1. gas-phase electron-impact dissociative ionization SiHFClI + e⁻ → I⁺ + SiHFCl + 2e⁻: PBE0-D3(BJ)//ωB97X-D3(BJ) (remark: not checked against measurements) thermochemical threshold at 0 K 13.58 eV
2. pristine (100) surface of TiN, reaction Ru(tmm)(CO)3 → Ru(tmm)(CO)2* + CO* (Ru(tmm)(CO)3 = tricarbonyl(trimethylenemethane)ruthenium) at a full inhibitor layer of benzenethiol (bound by PhSH → C6H5S* + ½ H2; 2.8 per nm²), surface cell area 1.78 nm²: rev-vdW-DF2//r²SCAN+rVV10 (remark: not checked against measurements; other bonds change too) reaction energy before product desorption, relative to the separated reactants 0.31 eV
3. a-InGaZnO4 at a low density of 4.75 g/cm³, O atom (bonded to 2 Ga and 1 Zn; 3.16 Å from the defect) at an O vacancy holding one H (charge -1; as H on metal; the missing O was bonded to 2 In and 1 Ga; nearest metals Ga at 1.9 Å, In at 2.0 Å, In at 2.2 Å, Zn at 3.3 Å and Zn at 3.4 Å): r²SCAN (remark: such values missed their lab check; a learned potential made the glass; the structure isn't a minimum in HSE06; metals trap two of the electrons, and in HSE06 such forms are almost never as stable as charge +1) nuclear quadrupole coupling constant C_Q of ¹⁷O 5.90 MHz, asymmetry parameter η of the electric field gradient tensor 0.55
4. gaseous HfCl4(NCMe), name: (acetonitrile)tetrachlorohafnium: ωB97X-D3(BJ) zero-point energy 1.421 eV
5. bare Pt(111) surface, O atom (in C9H9O3Ru; bonded to C; O-C 1.15 Å) of the adsorbed product of the step Ru(dmbd)(CO)3 → C9H9O3Ru* + H* (Ru(dmbd)(CO)3 dissociates at a C-H bond of one of the diene's methyls; dmbd = 2,3-dimethylbutadiene), surface concentration Γ = 0.94 nm⁻²: r²SCAN ΔSCF on r²SCAN+rVV10 geometries (remark: its lab check passed, but had no case like this; the program warned about the relaxation's electronic state; the product may have lower forms; a charge-transfer final state, so the main line may lie higher) Fermi-referenced O 1s XPS binding energy calibrated to a single measured peak 532.75 eV
6. gas-phase dissociation LaCl3(NCMe) → LaCl3 + MeCN, NCMe: acetonitrile: r²SCAN-D4//ωB97X-D3(BJ) (remark: not checked against measurements) BDE(0 K) 1.12 eV
7. gas-phase dissociation HiPr-fmd → iPr-fmd + H, parent molecule: N,N'-diisopropylformamidine: r²SCAN-D4//ωB97X-D3(BJ) (remark: not checked against measurements) BDE(0 K) 3.86 eV
8. gaseous RuEt⁻, triplet, anion of: ethylruthenium: ωB97X-D3(BJ) Hirshfeld charge on Ru -0.56 e, Hirshfeld partial charge on the ethyl (Et) ligand -0.44 e, Ru Hirshfeld spin population 1.98, Hirshfeld spin population of the C2H5 ligand 0.03
9. Sc+Ta co-substituted HfO2 with the tetragonal P42/nmc structure (cation-site fractions: 6.25% Sc, 6.25% Ta), zero pressure, one Hf28Sc2Ta2O64 SQS: r²SCAN (remark: not checked against measurements; the tetragonal cell is distorted, and is tetragonal only on average; the cell is held, and may deform if free) ⟨ε∞⟩ 4.76
10. reaction Rh(C2H4)2(Cp)* → Rh(C2H4)(Cp)* + C2H4* on Rh(111) precovered with 5.1 H per nm², supercell area of 1.57 nm²: harmonic transition-state theory on r²SCAN+rVV10//rev-vdW-DF2 (remark: the same calculation in rev-vdW-DF2 missed its lab check on clean surfaces' barriers; a lower path, on which other bonds change too, may exist; any barrier to entering the layer is left out; only an estimate, as no saddle converged; the slab's lower magnetic state isn't used; may be too fast, as any rise to the separated fragments isn't counted) decadic logarithm of the reactive sticking coefficient at 300 °C in the absence of blocking by the layer 0.0
11. monolayer WS2 sandwiched between two MoS2 monolayers in the AbA BaB AbA configuration, stacking notation starts at the bottom, capitals mark anions, common in-plane lattice imposed on the layers: rev-vdW-DF2 with spin-orbit coupling (remark: not checked against measurements) absolute Γ-point VBM position (referenced to the vacuum above) -5.520 eV, proportion of the valence-band-edge state localised in layer 1 from the bottom 18 %, proportion of the valence-band-edge state localised in layer 2 from the bottom 64 %, proportion of the valence-band-edge state localised in layer 3 from the bottom 18 %, CB edge position (0.53 of the way from the zone centre to K) vs. top vacuum level -4.484 eV, layer-projected weight of the conduction band minimum (CBM) on layer 1 from the bottom 29 %
12. polar o-Hf0.5Zr0.5O2 with 6.25% of the cations replaced by Sc and 1.56% of the O sites left vacant as compensation, Hf15Zr15Sc2O63 SQS supercell, one configuration, matched to the polar phase's (111) plane at -1% biaxial strain, own lowest-energy orientation: GGA-PBEsol (remark: not checked against measurements) pseudocubic short-axis length 5.022 angstrom, intermediate edge length of the pseudocubic cell 5.052 angstrom, length of the longest pseudocubic cell edge 5.207 angstrom
13. wurtzite Al0.67Sc0.33N with 8.33% Lu on the cation sublattice, zero pressure, one Al28Sc16Lu4N48 SQS: GGA-PBEsol (remark: the same calculation in HSE06 missed its lab check) computed band gap (counting any defect levels) 3.1 eV
14. Al0.75Sc0.25N in the NaCl (B1) structure containing 12.5% gadolinium on the metal sites, zero pressure, one Al30Sc12Gd6N48 SQS: DFT-LDA (remark: the same calculation in r2SCAN+rVV10 missed its lab check) total energy relative to the wurtzite structure 120.6 meV per formula unit
15. initial complex formed between Al(CH3)2Cl and SiH2 in the gas phase en route to the insertion product Al(SiH2CH3)(CH3)Cl, 2S+1 = 1: r²SCAN-D4//ωB97X-D3(BJ) (remark: not checked against measurements) relative enthalpy at 298 K (vs. separated reactants) -133.9 kJ mol⁻¹
16. In dangling bond (backed by two As and two O) near the interface of Al2O3 on In-terminated InAs(001), 1.0 Å into the InAs from interface 1, the upper cation-terminated (001) face of InAs against Al2O3, total charge 0, reaction: In• + H2 → In-H + H: r²SCAN+rVV10 (remark: one path at one site in one model; the released atom ends up bonded, not free; may include a change elsewhere in the stack; a carrier stays in the bands, so the reacting atoms have another charge; not checked against measurements) Ea,fwd 1.85 eV, reverse barrier 0.73 eV, ΔE_rxn 1.12 eV